Simulation summary

Calculations on AgAsCaO4 [No. 82] with r²SCAN yield an electron band mass of 0.49 m_e.

With LDA, we obtain for BGa2N2P [No. 44] an electron band mass of 0.35 m_e.

With PBEsol, we obtain for Cl2FrI [No. 166] an electron band mass of 0.72 m_e.

Calculations on a 2D sheet of Hf2S2SeTe with r²SCAN yield an electron band mass of 0.55 m_e.

Calculations on Pb3SeSn2Te4 [No. 44] with r²SCAN+rVV10 (remark: doubtful) yield an electron band mass of 0.14 m_e.

Calculations on GeI2 [P63mc] with rev-vdW-DF2 yield an electron band mass of 0.31 m_e.

Calculations on BeCdSSe [P3m1] with r²SCAN+rVV10 yield an electron band mass of 0.19 m_e.

With mBEEF, we obtain for CuC4NH3I [No. 2] an electron band mass of 2.93 m_e.

Calculations on CaPb4S5 [Immm] with LAK yield an electron band mass of 0.32 m_e.

With r²SCAN, we obtain for Cs3GaAs2 [C2/c] an electron band mass of 0.29 m_e.

With HSE12s, we obtain for antimony(III) sulfide [No. 2] an electron band mass of 0.58 m_e.

With PBEsol, we obtain for Hf3O8Si [No. 71] an electron band mass of 0.79 m_e.

With LDA, we obtain for Ga4In2SeTe5 [No. 8] an electron band mass of 0.15 m_e.

Calculations on Pb4S2SeSn2Te3 [No. 38] with EV93 yield an electron band mass of 0.55 m_e.

With PBEsol, we obtain for Ba4CrCuF12 [No. 12] (remark: doubtful) an electron band mass of 3.83 m_e.

With r²SCAN+D3(BJ), we obtain for a 2D sheet of Ga2STe [No. 164] (1 layer thick) an electron band mass of 0.22 m_e.

With HSE06+D3(BJ), we obtain for a sheet of Pd2GeO6 [C2/m] (1 layer) an electron band mass of 1.30 m_e.

Calculations on Fe8GeSi7 [No. 146] with HSE06 (remark: doubtful) yield an electron band mass of 3.59 m_e.

With r²SCAN, we obtain for Al5NP4 [No. 44] an electron band mass of 0.42 m_e.

Calculations on As4Mg [No. 14] with r²SCAN+rVV10 yield an electron band mass of 0.31 m_e.

With LDA, we obtain for I2PdSe6 [No. 2] an electron band mass of 0.65 m_e.

Calculations on spinel tin(IV) nitride with SOGGA yield an electron band mass of 0.10 m_e.

Calculations on AlCuSeTe [No. 9] with PBEsol yield an electron band mass of 0.10 m_e.

Calculations on Hf2O12Y4Zr [No. 1] with r²SCAN+rVV10 (remark: doubtful) yield an electron band mass of 1.90 m_e.